Calculated properties

Task: estimate the rev-vdW-DF2 result for CH3C(CH2)CH2_ads on ruthenium (10-11).
Answer: Bader net charge Q_ads -0.43 e, work function shift on adsorption at 1 adsorbate per 0.93 nm² -0.92 eV and top harmonic vibrational frequency of the adsorbed species 3022 cm⁻¹

Q: What does r2SCAN+rVV10 give for atomic Cl adsorbed on α-cristobalite SiO2(101) with 4.9 Cl per nm² (coverage of 0.61 × 10¹⁴ cm⁻²)?
A: The sum of the net atomic Bader charges over the adsorbate is -0.15 e, the vacuum energy level shift on adsorption is 0.13 eV and the adsorbate magnetic moment, Hirshfeld spin analysis, magnitude is 0.78 μ_B.